1. ordered Si0.5Ge0.5 (space group I212121, No. 24): GFN1-xTB (tight binding) shear modulus (Hill average) 39.95 GPa, Young's modulus (Hill average) 102.3 GPa, Poisson's ratio (Hill average) 0.280, Vickers hardness (empirical estimate) 6.032 GPa, longitudinal speed of sound in a polycrystal 6.011 km/s, transverse speed of sound in a polycrystal 3.322 km/s
2. W2ZrS3Se3, two-dimensional crystal: GFN1-xTB (tight binding) theoretical band gap 0.6 eV
3. Li3Al5 (space group P2/m, No. 10): optB88-vdW (remark: doubtful) density of states within about 0.2 eV of the Fermi level 0.376 states/eV per atom
4. PbTaCSn (space group P3m1): SevenNet-l3i5 (machine-learned potential) volume 21 Å³/atom
5. PtCu2Al (space group P2/m): EAM (force field) (remark: doubtful: it relaxed to a cell whose proportions differ from the given one's by over 8%; without LO-TO splitting) top optical phonon 320 cm-1
6. MgCN2 (space group R-3m): PET-OMAD-S (machine-learned potential) volume 11 Å³/atom
7. ordered Si0.5Ge0.25Sn0.25 (space group Pmm2, No. 25), +1% [001] uniaxial strain: PET-OMAD-S (machine-learned potential) energy relative to the unstrained cell 0.418 meV/atom, uniaxial stress, positive in tension 0.593 GPa
8. KLaBi (space group I4/mmm, No. 139): MACE-MPA-0 (machine-learned potential) volume 40 Å³/atom